First-principles data

1. α-cristobalite SiO2(101) at a hydroxyl coverage of 4.9 nm⁻² (one OH per silanol Si), reaction O-H* + SnI4 → O-SnI3* + HI (first ligand exchange), slab area 1.63 nm² per cell: transition-state theory on r²SCAN+rVV10 (remark: this method missed its lab check on barriers) log10 of the rate constant of crossing the barrier in s⁻¹ (from the adsorbed state, 300 °C) 2.2, log10 of the rate constant of crossing the barrier in s⁻¹ (from the adsorbed state, 400 °C) 3.5
2. β-Si3N4(0001) with 6.0 NH2 and 6.0 NH per nm², etch step (*N)2TiF2 + HF(g) + H2O(g) → (*N)TiF3 + *NH + H2O(g) (HF breaking the Ti-N back bond, with H2O as the proton's relay; once the site has reacted with 1 HF; Ti in place of the reacting Si atom; the site also has a dative bond to *NH2), 1.50 nm² cell: transition-state theory on ωB97M-V//r²SCAN+rVV10 (remark: r2SCAN+rVV10 missed its lab check on barriers) log10 of the rate constant of crossing the barrier in s⁻¹ (from the adsorbed state, 25 °C) -2.1, log10 of the rate constant of crossing the barrier in s⁻¹ (from the adsorbed state, 250 °C) 3.7, log10 of the rate constant of crossing the barrier in s⁻¹ (from the adsorbed state, 600 °C) 6.8